First-principles data

At the r2SCAN+rVV10 level, tetrakis(ethylmethylamido)hafnium adsorbed on a full inhibitor layer of ethanol (bound by EtOH → C2H5O* + ½ H2; 5.7 per nm²), less one molecule per cell, on clean Ru(0001) (in-plane cell area 1.57 nm²) shows a minimum distance between hydrogen atoms of the molecule and hydrogen atoms of the inhibitors of 2.21 Å, a z-position of the precursor Hf relative to the top heavy atom of the undisturbed layer of 3.6 Å and a net Bader charge of the adsorbed molecule of 0.01 e.
At the r2SCAN+rVV10 level, bis(tert-butylimido)bis(dimethylamido)molybdenum adsorbed on a full inhibitor layer of acetylacetone (enol) (bound by Hacac → C5H7O2* + ½ H2; 2.7 per nm²) on bare W(110) (1.48 nm² cell) shows a minimum distance between hydrogen atoms of the molecule and hydrogen atoms of the inhibitors of 2.28 Å, a z-position of the precursor Mo relative to the top heavy atom of the undisturbed layer of 3.8 Å and a net Bader charge of the adsorbed molecule of 0.01 e.
At the r2SCAN+rVV10 level, (1-ethyl-1,4-cyclohexadiene)(ethylbenzene)ruthenium adsorbed on a full inhibitor layer of butylphosphonic acid (bound by BuPO3H2 → PC4H10O3* + ½ H2; 5.6 per nm²) on TiN(100) (clean surface) (in-plane cell area 1.78 nm²) (remark: its electronic state is in doubt) shows a minimum distance between hydrogen atoms of the molecule and hydrogen atoms of the inhibitors of 2.24 Å, a z-position of the precursor Ru relative to the top heavy atom of the undisturbed layer of 3.9 Å and a net Bader charge of the adsorbed molecule of 0.00 e.